Simulation summary

Sr2CaBN3 (P4/mmm)
functional: r²SCAN
volume: 16.6 Å³ per atom